First-principles data

[VASP (PBE, rigid bands)] CH3|Si3|CH3 at −2% strain with 5×10¹² holes per cm²: Stark shift of the gap = -16 meV, gate voltage = 0.576 V, capacitance-equivalent thickness = 1.80 nm
[VASP (PBEsol with hybrid band edges)] CuGaSe₂ with 10^20.25 beryllium dopant atoms per cubic centimetre, synthesized at 950 °C with the anion share set to 1 and the copper share to 1: log10 of the holes per cm³ = 18.55, log10 of the compensating charge per cm³ = 20.59, supersaturation = -0.197 eV
[our DFT code (r2SCAN)] SnSe, doped with 10^20 cm⁻³ Na, grown at 700 °C with anion share 1: log10 of the holes per cm³ = 20.44, log10 of the compensating charge per cm³ = 16.09, supersaturation = -0.222 eV
[r2SCAN meta-GGA] ZrTi₂Ga [Cmcm]: net moment = 0.00 μB/atom
[r2SCAN meta-GGA] Si: silicon with 2 Cu and 1 Si added, structure 59c850: energy from the start = -1.45 eV
[r2SCAN meta-GGA] BaVN₂ [P4/nmm]: volume = 15.4 Å³/atom
[our DFT code (PBEsol)] GaN: GaN with 2 N and 2 H added, in charge state +2, structure cbc3b8: energy from the start = 0.79 eV
[r2SCAN meta-GGA] LiSi5BO12 [C2221]: energy of formation = -2.86 eV/atom
[r2SCAN meta-GGA] Nb₂SnB [P6₃/mmc]: volume = 16.4 Å³/atom
[DFT (PBEsol)] ScZrF₇ [P4₂nm]: volume = 13.8 Å³/atom
[VASP (PBE)] In₄P₃As on +1%-strained GaInAs₂ (cation first) (remark: positive if it keeps its carrier in the second material): valence band offset = 0.328 eV, conduction band offset = 0.300 eV
[r2SCAN meta-GGA] NdRhSb [Pnma]: energy of formation = -1.09 eV/atom
[DFT (PBE)] YNbN₂ [Cm]: volume = 12.4 Å³/atom
[r2SCAN+rVV10] ZrNF [P21/m]: density = 5.44 g/cm³, cohesive energy = 6.75 eV/atom
[HSE06 hybrid DFT] CsLi₂(OH)₃ [P2₁/m]: theoretical least direct gap = 6.15 eV
[r2SCAN meta-GGA] HgPtV₂O₈ [C2/m]: energy of formation = -1.69 eV/atom